{"formula": "tetragonal In1 Ru3 Zr2", "sg": "P4/mmm, #123", "xc": "DFT-HSE06", "wavenumber of the lowest-lying optical phonon at the Brillouin zone centre (negative if imaginary) [cm^-1]": 96.29}
{"formula": "RuO2", "sg": "P42/mnm", "case": "-1.5% biaxial strain in the (001) plane", "xc": "DFT-r2SCAN", "wavenumber of the lowest-lying optical phonon at the Brillouin zone centre (negative if imaginary) [cm^-1]": 173.9}
{"formula": "monoclinic Ag1 Al1 F6 Rb1", "sg": "C2, #5", "xc": "PET-MAD-S 1.6 (machine-learned potential)", "wavenumber of the lowest-lying optical phonon at the Brillouin zone centre (negative if imaginary) [cm^-1]": 41.68}
{"formula": "tetragonal Ba2 Be1 N2", "sg": "I4/mmm, #139", "case": "+1.5% uniaxial strain along [100]", "xc": "DFT-PBEsol", "wavenumber of the lowest-lying optical phonon at the Brillouin zone centre (negative if imaginary) [cm^-1]": 58.34}